Simulation summary

α-cristobalite SiO₂(101) with a surface NH₂ density of 4.9 nm⁻², band of the symmetric N-H stretch of weakly hydrogen-bonded NH2 bonded to Hf and Si (one mode per cell) at the reacting site after the step N-H* + HfCl4 → N-HfCl3* + HCl, lateral cell size 1.6 nm² by PBEsol (remark: not checked against measurements; one of several forms of this termination; the product may have lower forms) -> IR intensity per cell with the field normal to the surface 0.6 km/mol